{"formula": "YAlO3", "sg": "Imma", "case": "-3% [100] uniaxial strain", "xc": "SCAN+rVV10", "strain energy [meV per atom]": 11.56, "uniaxial stress (tension positive) [GPa]": -11.96}
{"formula": "Ba2OsBiO6", "sg": "R-3", "case": "-1.5% [1-100] uniaxial strain", "xc": "HSE06", "remark": "not the ground state; doubtful: the cells may differ in a second way, such as a distortion that only some of them made, so their differences needn't come from the stated change", "strain energy [meV per atom]": 0.113, "uniaxial stress (tension positive) [GPa]": -0.550}
{"formula": "CsLiMnTe2", "sg": "I-4m2", "case": "(001) plane strained biaxially by -0.8%", "xc": "SevenNet-0 (machine-learned potential)", "remark": "not the ground state", "strain energy [meV per atom]": 0.404, "⟨σ_∥⟩ (tension positive) [GPa]": -0.235}
{"formula": "AgGaCl3Br", "sg": "P1", "case": "+2% uniaxial strain along [100], other dimensions held", "xc": "PBEsol", "strain energy [meV per atom]": 0.318, "uniaxial stress (tension positive) [GPa]": 0.166}
{"formula": "MgCN2", "sg": "R-3m", "case": "(11-20) plane strained biaxially by +2%, remaining dimensions unchanged", "xc": "PET-MAD-S 1.6 (machine-learned potential)", "strain energy [meV per atom]": 8.192, "⟨σ_∥⟩ (tension positive) [GPa]": 5.739}
{"formula": "A15 Nb3Ge", "sg": "Pm-3n", "case": "+3% [001] uniaxial strain", "xc": "WC", "remark": "doubtful", "strain energy [meV per atom]": 5.703}
{"formula": "CaZn3SeTe3", "sg": "R3m", "case": "+1.6% biaxial strain in the (0001) plane", "xc": "r²SCAN", "strain energy [meV per atom]": 3.964, "⟨σ_∥⟩ (tension positive) [GPa]": 1.276}
{"formula": "ordered In0.5Ga0.5Te", "sg": "I4/mcm", "case": "-1.5% [100] uniaxial strain, lateral dimensions fixed", "xc": "HSE06", "strain energy [meV per atom]": 0.798, "uniaxial stress (tension positive) [GPa]": -0.550}
{"formula": "2H beta-GaSe", "case": "+1.5% [1-100] uniaxial strain, lateral dimensions fixed", "xc": "LDA", "strain energy [meV per atom]": 1.422, "uniaxial stress (tension positive) [GPa]": 1.477}
{"formula": "ordered Sc0.5In0.5N", "sg": "I4_1/amd", "case": "(001) plane strained biaxially by +1.5%", "xc": "rev-vdW-DF2", "strain energy [meV per atom]": 4.567, "⟨σ_∥⟩ (tension positive) [GPa]": 4.151}
{"formula": "NbAs", "sg": "I4_1md", "case": "(100) plane strained biaxially by +2.4%", "xc": "HSE06", "strain energy [meV per atom]": 16.75, "⟨σ_∥⟩ (tension positive) [GPa]": 5.740}
{"formula": "BSi2As", "sg": "I-42d", "case": "(001) plane strained biaxially by +1.5%, remaining dimensions unchanged", "xc": "r²SCAN", "strain energy [meV per atom]": 6.098, "⟨σ_∥⟩ (tension positive) [GPa]": 3.917}
{"formula": "SrPdAuSi2", "sg": "I-4m2", "case": "-1.2% uniaxial strain along [110]", "xc": "MACE-MPA-0 (machine-learned potential)", "strain energy [meV per atom]": 0.609, "uniaxial stress (tension positive) [GPa]": -0.843}
{"formula": "ScO2", "sg": "P-1", "case": "+3% uniaxial strain along [001]", "xc": "MACE-MPA-0 (machine-learned potential)", "strain energy [meV per atom]": 2.619, "uniaxial stress (tension positive) [GPa]": 2.464}
{"formula": "rock-salt TaC", "sg": "Fm-3m", "case": "-1.6% biaxial strain in the (110) plane", "xc": "N12", "remark": "doubtful", "strain energy [meV per atom]": 12.90}
{"formula": "ZnAlBO4", "sg": "I-4", "case": "-0.8% biaxial strain in the (001) plane", "xc": "PET-OMAD-S (machine-learned potential)", "strain energy [meV per atom]": 0.689, "⟨σ_∥⟩ (tension positive) [GPa]": -1.358}
{"formula": "Mg2La2Pd", "sg": "I4/mmm", "case": "+3% biaxial strain in the (001) plane, other dimensions held", "xc": "r²SCAN+SOC", "strain energy [meV per atom]": 14.27, "⟨σ_∥⟩ (tension positive) [GPa]": 2.680}
{"formula": "ordered Ge0.5Si0.5C", "sg": "R3m", "case": "-0.5% [0001] uniaxial strain", "xc": "SOGGA11", "strain energy [meV per atom]": 0.440, "uniaxial stress (tension positive) [GPa]": -2.305}
{"formula": "stibnite-type Bi2S3", "case": "-1.6% [001] uniaxial strain", "xc": "PET-OMat-S+D3(BJ) (machine-learned potential)", "strain energy [meV per atom]": 1.107, "uniaxial stress (tension positive) [GPa]": -0.949}
{"formula": "In7P2As3Sb2", "sg": "R3m", "case": "-2.25% uniaxial strain along [1-100], other dimensions held", "xc": "r²SCAN", "strain energy [meV per atom]": 4.322, "uniaxial stress (tension positive) [GPa]": -2.178}
{"formula": "cubic SrF2", "sg": "Fm-3m", "case": "sheared by +3% between the [001] and [110] axes", "xc": "PET-MAD-S 1.6 (machine-learned potential)", "strain energy [meV per atom]": 1.570, "τ_shear [GPa]": 1.042}
{"formula": "ordered Si0.5Ge0.5", "sg": "R-3m", "case": "(11-20) plane strained biaxially by +1%", "xc": "GFN1-xTB (tight binding)", "strain energy [meV per atom]": 2.170, "⟨σ_∥⟩ (tension positive) [GPa]": 1.492}
{"formula": "Ag2HgBr2I2", "sg": "P1", "case": "(010) plane strained biaxially by +1.5%", "xc": "PBEsol", "strain energy [meV per atom]": 0.743, "⟨σ_∥⟩ (tension positive) [GPa]": 0.233}
{"formula": "Si7C", "sg": "Pmm2", "case": "-2.4% [100] uniaxial strain, lateral dimensions fixed", "xc": "WC", "strain energy [meV per atom]": 5.594, "uniaxial stress (tension positive) [GPa]": -4.338}
{"formula": "ScSbSe", "sg": "P4/nmm", "case": "+4.5% [001] uniaxial strain", "xc": "r²SCAN+SOC", "remark": "doubtful", "strain energy [meV per atom]": 13.81}
{"formula": "ordered BeSnP1.5As0.5", "sg": "C2", "case": "(001) plane strained biaxially by +2.4%, remaining dimensions unchanged", "xc": "PBEsol", "strain energy [meV per atom]": 12.48, "⟨σ_∥⟩ (tension positive) [GPa]": 3.948}
{"formula": "C", "sg": "Fd-3m", "case": "+2.4% [111] uniaxial strain", "xc": "GFN1-xTB (tight binding)", "strain energy [meV per atom]": 12.44, "uniaxial stress (tension positive) [GPa]": 29.35}
{"formula": "w-BN", "sg": "P6_3mc", "case": "sheared by +1.12% between the [1-100] and [11-20] axes", "xc": "r²SCAN", "strain energy [meV per atom]": 0.971, "τ_shear [GPa]": 4.713}
{"formula": "GaNbO4", "sg": "I-4", "case": "-1% [110] uniaxial strain", "xc": "WC", "strain energy [meV per atom]": 0.101, "uniaxial stress (tension positive) [GPa]": -0.108}
{"formula": "rhombohedral LaGaO3", "sg": "R-3c", "case": "-1% uniaxial strain along [0001]", "xc": "r²SCAN", "strain energy [meV per atom]": 1.070, "uniaxial stress (tension positive) [GPa]": -2.848}
{"formula": "ordered CsBa0.25Sr0.75Bi", "sg": "I-42m", "case": "(001) plane strained biaxially by +1.6%", "xc": "PBEsol", "strain energy [meV per atom]": 1.551, "⟨σ_∥⟩ (tension positive) [GPa]": 0.307}
{"formula": "B19 MoIr", "sg": "Pmma", "case": "-2% [001] uniaxial strain", "xc": "r²SCAN", "remark": "doubtful", "strain energy [meV per atom]": 9.723}